First-principles data

RaS2 in C2/c, -0.8% biaxial strain in the (001) plane | GGA-PBEsol | lowest zone-center optical phonon frequency (negative if imaginary): 50.36 1/cm
LaMg6Al2 in P4/mmm, No. 123 | PET-OMat-S (machine-learned potential) | lowest zone-center optical phonon frequency (negative if imaginary): 96.41 1/cm
CaPbF6 in Fm-3m, No. 225, P = 8 GPa | r²SCAN | lowest zone-center optical phonon frequency (negative if imaginary): -110.7 1/cm | mean electronic dielectric constant ε∞: 2.013 | directionally averaged long-wavelength refractive index: 1.419 | birefringence (ne − no): 0.000
Ag2Cu3Al2 in C2/m, No. 12, -3% [001] uniaxial strain, lateral dimensions fixed | r²SCAN | lowest zone-center optical phonon frequency (negative if imaginary): 78.35 1/cm
CdZn3TeSe3 in Pm | HSE | lowest zone-center optical phonon frequency (negative if imaginary): 47.20 1/cm
ordered Ge0.2Si0.8C in Cm, No. 8 | GGA-PBEsol | lowest zone-center optical phonon frequency (negative if imaginary): 151.2 1/cm
Mo2RuNi in I4/mmm, No. 139 | GGA-PBEsol | lowest zone-center optical phonon frequency (negative if imaginary): 169.9 1/cm | phonon-limited basal-plane resistivity at 300 K: 8.666 μΩ cm | ρph(300 K) along c: 11.16 μΩ cm | EPC constant λ: 0.418 | electronic mean free path ℓ at 300 K: 9.384 nm
ordered CuTe0.5S0.5 in Cmc2_1, No. 36, cell parameters taken from Ag2TeS | HSE (remark: doubtful: a control may not isolate what it is meant to, or may not be quite as described) | lowest zone-center optical phonon frequency (negative if imaginary): -32.44 1/cm
SiO2 in P2_1/c, No. 14, ε_biax = +1.5% in the (100) plane | r²SCAN | lowest zone-center optical phonon frequency (negative if imaginary): 25.02 1/cm | mean electronic dielectric constant ε∞: 2.143 | directionally averaged long-wavelength refractive index: 1.464; vs lab value: unstrained SiO2 (phase not stated): electronic permittivity = 2.3 (from n squared); unstrained SiO2 (quartz, P3121): refractive index = 1.547 (at 589 nm, mean over directions)
Ba2SrCu3O6 in C2/m, No. 12 | r²SCAN | lowest zone-center optical phonon frequency (negative if imaginary): 104.7 1/cm
Ti2HfC3 in Immm | PET-OMat-S (machine-learned potential) | lowest zone-center optical phonon frequency (negative if imaginary): 199.5 1/cm
delta′-NbN in P63/mmc, +1.5% uniaxial strain along [1-100], other dimensions held | HISS | lowest zone-center optical phonon frequency (negative if imaginary): 178.7 1/cm
BeGaAlSe4 in I-4, -1.6% biaxial strain in the (001) plane | HSE | lowest zone-center optical phonon frequency (negative if imaginary): 95.95 1/cm
ordered Ba0.75Sr0.25GaSi in P-6m2, No. 187 | HSE | lowest zone-center optical phonon frequency (negative if imaginary): -57.26 1/cm
Au3NbTe4 in P-43m, No. 215, ε_biax = -1% in the (110) plane | GGA-PBEsol | lowest zone-center optical phonon frequency (negative if imaginary): 36.81 1/cm
Zr3SeS5 in R3, -0.5% biaxial strain in the (0001) plane | PET-OMAD-S+D3(BJ) (machine-learned potential) | lowest zone-center optical phonon frequency (negative if imaginary): 78.56 1/cm
ScZnNiIn in F-43m | r²SCAN | lowest zone-center optical phonon frequency (negative if imaginary): 107.7 1/cm | EPC constant λ: 0.371 | electronic mean free path ℓ at 300 K: 5.942 nm
WRu4Al3 in I4/mmm, No. 139 | HSE | lowest zone-center optical phonon frequency (negative if imaginary): 145.4 1/cm
BaTaNO2 in P4mm | GGA-PBEsol | lowest zone-center optical phonon frequency (negative if imaginary): 127.1 1/cm
ordered Si0.5Ge0.125Sn0.375 in P2, No. 3 | PET-OMat-S (machine-learned potential) | lowest zone-center optical phonon frequency (negative if imaginary): 50.47 1/cm
In4AlP4As in Imm2, +3% biaxial strain in the (010) plane | GGA-PBEsol | lowest zone-center optical phonon frequency (negative if imaginary): 50.05 1/cm
Zn2SiO4-III, +1% biaxial (010) strain at constant perpendicular cell length | GGA-PBEsol | lowest zone-center optical phonon frequency (negative if imaginary): 66.40 1/cm | mean electronic dielectric constant ε∞: 3.224 | directionally averaged long-wavelength refractive index: 1.796; vs lab value: unstrained Zn2SiO4 (willemite): refractive index = 1.691 (natural mineral)
LaAuSO2 in P21, -1.2% biaxial strain in the (001) plane | MACE-MPA-0 (machine-learned potential) (remark: doubtful: this method may have relaxed the cell to another structure than the given one) | lowest zone-center optical phonon frequency (negative if imaginary): 56.44 1/cm
Fe2Si in P-3m1, No. 164, [0001]–[11-20] shear strain: +0.75% | CHGNet 0.3.0 (machine-learned potential) | lowest zone-center optical phonon frequency (negative if imaginary): 56.13 1/cm